Computed values

## Mo(110), with half a layer of O in threefold hollows (2×1), surface Mo atom (bonded to O and 10 Mo, and to 2 O of the adsorbate; 1.1 Å below the adsorbate-free surface's top heavy atom; Mo-O 2.23 Å, Mo-Mo 2.60 to 3.22 Å, Mo-adsorbate O 2.13 to 2.23 Å) beside reacted hexafluoroacetylacetone (enol) (split into C5HF6O2 (on Mo) and H (on O)), coverage 0.89 per nm²
RPBE ΔSCF on r2SCAN+rVV10 geometries results
remark: its lab check passed, but had no case like this; other products may be lower
Mo 3d5/2 XPS peak position on a Fermi-referenced binding-energy scale calibrated with one measured line: 228.25 eV
molybdenum 3d5/2 core-electron binding energy shift (ΔCEBE) from the same level in the substrate: 0.35 eV